1. Fe$_2$SeS (space group P4mm): HSE06 electronic permittivity 11.5, refractive index 3.39, birefringence 1.672, reflectance below the gap 0.296, electronic polarisability 14.6 Å³ per formula unit
2. ZnPtO3 (space group R-3), at 600 K: r2SCAN median free path (heat carriers) 23 nm, median speed (heat carriers) 2.8 km/s, median lifetime (heat carriers) 7.2 ps